{"formula": "clean Ru(0001) surface", "case": "C atom (in C8H20N2Si; bonded to 2 H, N and C; one of 4 alike) of reacted SiH2(NEt2)2 (split into C8H20N2Si (on Ru) and 2 × H (on Ru)), coverage 0.63 per nm²", "xc": "PBEsol ΔSCF on r²SCAN+rVV10 geometries", "remark": "its lab check passed, but had no case like this; other products may be lower", "core-level C 1s binding energy (from the Fermi level, calibrated to one measured line) [eV]": 285.15}
{"formula": "gaseous toluene", "case": "C atom (bonded to H and 2 C; the 3rd highest in binding energy of 3 such; one of 2 alike), isolated molecule", "xc": "r²SCAN ΔSCF on r²SCAN+rVV10 geometries", "core-level C 1s binding energy (from the vacuum level, calibrated to one measured line) [eV]": 290.03, "core-level C 1s binding-energy shift (relative to C bonded to 4 H in gaseous CH4) [eV]": -0.81, "initial-state part of the C 1s shift (relative to C bonded to 4 H in gaseous CH4) [eV]": 0.58, "final-state (screening) part of the C 1s shift (relative to C bonded to 4 H in gaseous CH4) [eV]": -1.39}
{"formula": "(1̄11)-oriented monoclinic HfO₂ after surface hydroxylation (2.3 × 10¹⁴ terminal and 2.3 × 10¹⁴ bridging OH groups/cm²)", "case": "C atom (in C4H10O3P; bonded to 3 H and C) of reacted BuPO3H2 (split into C4H10O3P (on Hf) and H (on O)), coverage 0.76 per nm²", "xc": "PBEsol ΔSCF on r²SCAN+rVV10 geometries", "remark": "its lab check passed, but had no case like this; other products may be lower", "core-level C 1s binding energy (from the vacuum level of the adsorbate-free surface, calibrated to one measured line) [eV]": 290.34}
{"formula": "AlN(10-10), with one NH2 on each top Al and one H on each top N", "case": "C atom (in C4H10Al; bonded to 2 H, C and Al; one of 2 alike) of the adsorbed product of the step N-H* + AlEt3 → N-AlEt2* + C2H6, coverage 1.08 per nm²", "xc": "r²SCAN ΔSCF on r²SCAN+rVV10 geometries", "remark": "its lab check passed, but had no case like this; the product may have lower forms", "core-level C 1s binding energy (from the vacuum level of the adsorbate-free surface, calibrated to one measured line) [eV]": 287.74}
{"formula": "Si₃N₄(0001) (β phase, NH₂: 6.0 nm⁻², NH: 6.0 nm⁻²)", "case": "C atom (in C4H12HfN2; bonded to 3 H and N; one of 4 alike) of the adsorbed product of the step N-H* + N-Hf(NMe2)3* → (N)2Hf(NMe2)2* + HNMe2 (earlier: Hf(NMe2)4 binds at N-H and loses NMe2 as HNMe2), coverage 0.67 per nm²", "xc": "r²SCAN ΔSCF on r²SCAN+rVV10 geometries", "remark": "its lab check passed, but had no case like this; the product may have lower forms", "core-level C 1s binding energy (from the vacuum level of the adsorbate-free surface, calibrated to one measured line) [eV]": 289.77}
{"formula": "clean Rh(111) surface", "case": "C atom (in C4MoO4; bonded to O and Mo, and to Rh of the surface) of reacted Mo(CO)6 (split into C4MoO4 (on Rh) and 2 × CO (on Rh)), coverage 1.01 per nm²", "xc": "RPBE ΔSCF on r²SCAN+rVV10 geometries", "remark": "its lab check passed, but had no case like this; other products may be lower", "core-level C 1s binding energy (from the Fermi level, calibrated to one measured line) [eV]": 285.02}
{"formula": "clean Mo(110) surface", "case": "C atom (bonded to H, O and C, and to 2 Mo of the surface) of intact adsorbed butanal, coverage 0.89 per nm²", "xc": "RPBE ΔSCF on r²SCAN+rVV10 geometries", "remark": "its lab check passed, but had no case like this", "core-level C 1s binding energy (from the Fermi level, calibrated to one measured line) [eV]": 285.52}
{"formula": "Ir(111) slab with a p(2×2) array of O adatoms in threefold fcc positions (¼ monolayer)", "case": "C atom (in CH3; bonded to 3 H, and to Ir of the surface; one of 2 alike) of reacted InMe3 (split into CH3In (on Ir) and 2 × CH3 (on Ir)), coverage 0.98 per nm²", "xc": "PBEsol ΔSCF on r²SCAN+rVV10 geometries", "remark": "its lab check passed, but had no case like this; other products may be lower", "core-level C 1s binding energy (from the Fermi level, calibrated to one measured line) [eV]": 282.94}
{"formula": "clean Cu(111) surface", "case": "C atom (bonded to 3 H and C; one of 2 alike) of intact adsorbed iPrOH, coverage 1.14 per nm²", "xc": "PBEsol ΔSCF on r²SCAN+rVV10 geometries", "remark": "the hole is probably overscreened in this small cell", "core-level C 1s binding energy (from the Fermi level, calibrated to one measured line) [eV]": 284.78}
{"formula": "bare TiN(100)", "case": "C atom (bonded to H, C and N, and to Ti of the surface; one of 2 alike) of intact adsorbed pyridine, coverage 0.86 per nm²", "xc": "RPBE ΔSCF on r²SCAN+rVV10 geometries", "remark": "its lab check passed, but had no case like this", "core-level C 1s binding energy (from the Fermi level, calibrated to one measured line) [eV]": 284.96}
{"formula": "gaseous methoxo(methyl)bis(methylcyclopentadienyl)hafnium (Hf(MeCp)2Me(OMe))", "case": "C atom (bonded to H, 2 C and Hf; C-C 1.42 Å, C-Hf 2.50 Å; one of 4 alike), isolated molecule", "xc": "HSE06 ΔSCF on r²SCAN+rVV10 geometries", "remark": "its lab check passed, but lacked some of these elements", "core-level C 1s binding energy (from the vacuum level, calibrated to one measured line) [eV]": 289.83, "core-level C 1s binding-energy shift (relative to C bonded to 4 H in gaseous CH4) [eV]": -1.01}
{"formula": "gaseous dicarbonyl(cyclopentadienyl)(ethyl)ruthenium (RuCpEt(CO)2)", "case": "C atom (bonded to 3 H and C), isolated molecule", "xc": "PBEsol ΔSCF on r²SCAN+rVV10 geometries", "remark": "its lab check passed, but lacked some of these elements", "core-level C 1s binding energy (from the vacuum level, calibrated to one measured line) [eV]": 290.16, "core-level C 1s binding-energy shift (relative to C bonded to 4 H in gaseous CH4) [eV]": -0.68}
{"formula": "hydroxyl-covered wurtzite-type ZnO(0001) bearing 5.6 bridge-bonded OH groups per square nanometer", "case": "C atom (bonded to H and 2 C; one of 5 alike) of intact adsorbed aniline, coverage 0.92 per nm²", "xc": "PBEsol ΔSCF on r²SCAN+rVV10 geometries", "remark": "the slab has an unscreened polarization field; the slab's own field lowers the top's lines by roughly 0.2 eV against the substrate's; a bond of the surface opens", "core-level C 1s binding energy (from the vacuum level of the adsorbate-free surface, calibrated to one measured line) [eV]": 288.41}
{"formula": "Si(100)-(2×1) with two Cl atoms per dimer, one at each end", "case": "C atom (in C2H6In; bonded to 3 H and In; one of 2 alike) of reacted InMe3 (split into C2H6ClIn (with Cl from the slab, with no bond to the surface) and CH3 (on Si)), coverage 0.85 per nm²", "xc": "PBEsol ΔSCF on r²SCAN+rVV10 geometries", "remark": "its lab check passed, but had no case like this; other products may be lower", "core-level C 1s binding energy (from the vacuum level of the adsorbate-free surface, calibrated to one measured line) [eV]": 289.20}
{"formula": "α-cristobalite SiO₂(101) surface with 4.9 single silanol groups per nm²", "case": "C atom (in C4H11OSi; bonded to 3 H and Si; one of 2 alike) of the adsorbed product of the step O-H* + SiMe3(OEt) → O-SiMe2(OEt)* + CH4, coverage 0.61 per nm²", "xc": "r²SCAN ΔSCF on r²SCAN+rVV10 geometries", "remark": "its lab check passed, but had no case like this; the product may have lower forms", "core-level C 1s binding energy (from the vacuum level of the adsorbate-free surface, calibrated to one measured line) [eV]": 290.10}
{"formula": "bare MgO(100)", "case": "C atom (bonded to O and W; one of 5 alike) of intact adsorbed W(CO)6, coverage 0.71 per nm²", "xc": "PBEsol ΔSCF on r²SCAN+rVV10 geometries", "remark": "its lab check passed, but had no case like this", "core-level C 1s binding energy (from the vacuum level of the adsorbate-free surface, calibrated to one measured line) [eV]": 291.06}
{"formula": "bare RuAl(110)", "case": "C atom (bonded to 2 C and N) of intact adsorbed aniline, coverage 1.00 per nm²", "xc": "RPBE ΔSCF on r²SCAN+rVV10 geometries", "remark": "its lab check passed, but had no case like this", "core-level C 1s binding energy (from the Fermi level, calibrated to one measured line) [eV]": 285.26}
{"formula": "clean W(110) surface", "case": "C atom (bonded to H, 2 C and Ru, and to W of the surface; one of 2 alike) of intact adsorbed Ru(EtCp)2, coverage 0.88 per nm²", "xc": "RPBE ΔSCF on r²SCAN+rVV10 geometries", "remark": "its lab check passed, but had no case like this; partly dissociated, with a bond stretched by over 18%", "core-level C 1s binding energy (from the Fermi level, calibrated to one measured line) [eV]": 284.50}
{"formula": "NiAl(110) (clean surface)", "case": "C atom (in C4H10Ga; bonded to 3 H and C; one of 2 alike) of reacted GaEt3 (split into C4H10Ga (on Al and Ni) and C2H5 (on Al and Ni)), coverage 1.08 per nm²", "xc": "PBEsol ΔSCF on r²SCAN+rVV10 geometries", "remark": "its lab check passed, but had no case like this; other products may be lower", "core-level C 1s binding energy (from the Fermi level, calibrated to one measured line) [eV]": 284.56}
{"formula": "OH-terminated amorphous Al₂O₃ (7.2 OH nm⁻²)", "case": "C atom (bonded to 2 H and 2 C; one of 2 alike) of intact adsorbed trimethyl(pyrrolidino)silane, coverage 0.90 per nm²", "xc": "PBEsol ΔSCF on r²SCAN+rVV10 geometries", "remark": "its lab check passed, but had no case like this; one small patch, and a learned potential made the glass; the surface is metastable, as it has a lower form; a bond of the surface opens", "core-level C 1s binding energy (from the vacuum level of the adsorbate-free surface, calibrated to one measured line) [eV]": 290.59}
{"formula": "amorphous InGaZnO4 with 6.9 OH per nm²", "case": "C atom (bonded to 3 H and Al; C-Al 2.00 Å; one of 2 alike) of intact adsorbed AlMe3, coverage 0.86 per nm²", "xc": "r²SCAN ΔSCF on r²SCAN+rVV10 geometries", "remark": "its lab check passed, but had no case like this; one small patch, and a learned potential made the glass; the surface is metastable, as it has a lower form; at best metastable, as a reacted form is lower", "core-level C 1s binding energy (from the vacuum level of the adsorbate-free surface, calibrated to one measured line) [eV]": 287.86}
{"formula": "bare, unpassivated (001) surface of the C54 polymorph of TiSi₂", "case": "C atom (bonded to 3 H and In, and to Ti of the surface) of intact adsorbed InMe3, coverage 0.64 per nm²", "xc": "r²SCAN ΔSCF on r²SCAN+rVV10 geometries", "remark": "its lab check passed, but had no case like this; the thin slab distorts; the surface is metastable, as it has a lower form; at best metastable, as a reacted form is lower", "core-level C 1s binding energy (from the Fermi level, calibrated to one measured line) [eV]": 283.57}
{"formula": "clean Co(0001) surface", "case": "C atom (bonded to 3 H and Si; one of 2 alike) of intact adsorbed SiMe2(NMe2)2, coverage 1.19 per nm²", "xc": "r²SCAN ΔSCF on r²SCAN+rVV10 geometries", "remark": "its lab check passed, but had no case like this; the hole is probably overscreened in this small cell", "core-level C 1s binding energy (from the Fermi level, calibrated to one measured line) [eV]": 284.66}
{"formula": "clean NiSi(010) surface (indexed in Pnma with b as the shortest axis)", "case": "C atom (bonded to H and 2 C, and to Si of the surface) of intact adsorbed thiophene, coverage 0.89 per nm²", "xc": "r²SCAN ΔSCF on r²SCAN+rVV10 geometries", "remark": "its lab check passed, but had no case like this; the thin slab distorts; the surface is metastable, as it has a lower form", "core-level C 1s binding energy (from the Fermi level, calibrated to one measured line) [eV]": 284.45}
{"formula": "hydroxylated β-Ga2O3(010), with 5.8 terminal OH and 5.8 bridging OH per nm²", "case": "C atom (in C6H18HfN3; bonded to 3 H and N; one of 6 alike) of the adsorbed product of the step O-H* + Hf(NMe2)4 → O-Hf(NMe2)3* + HNMe2, coverage 0.73 per nm²", "xc": "PBEsol ΔSCF on r²SCAN+rVV10 geometries", "remark": "its lab check passed, but had no case like this; the product may have lower forms", "core-level C 1s binding energy (from the vacuum level of the adsorbate-free surface, calibrated to one measured line) [eV]": 290.03}